Within rev-vdW-DF2, the band of the O-H stretch of weakly hydrogen-bonded OH bonded to Hf and Si (one mode per cell) at the reacting site before the step O-H* + (O)2HfCl2* → (O)3HfCl* + HCl (earlier: HfCl4 binds at O-H and loses Cl as HCl, then the grafted group loses Cl as HCl to another O-H) on amorphous SiO2 with 4.1 OH per nm² (1.5 nm² cell) (remark: not checked against measurements; one small patch, and a learned potential made the glass) is found to have an infrared intensity (per cell, field normal to the surface) of 62 km/mol.